Calculated properties

| formula | case | functional | phosphorus–hydrogen distance for the bond that the reaction cleaves [angstrom] | Mayer bond order of the reaction's scissile P–H bond | d(W–P) for the bond formed by the reaction [angstrom] | MBO of the W–P bond that forms in the reaction | d(W–H) for the bond formed by the reaction [angstrom] | MBO of the W–H bond that forms in the reaction |
|---|---|---|---|---|---|---|---|---|
| an intermediate of the gas-phase oxidative addition W(CO)5 + PH3 → WH(PH2)(CO)5 | singlet, with both the old and the new bonds | ωB97X-D3(BJ) | 1.50 | 0.69 | 2.72 | 0.41 | 1.95 | 0.24 |